Calculated properties

[DFT (r2SCAN)] ZrAuIn (F-43m): optical dielectric constant calculated with r2SCAN = 20.49
[DFT (r2SCAN)] Au₃Al₂ (Pnma): volume per atom = 17.4 Å³/atom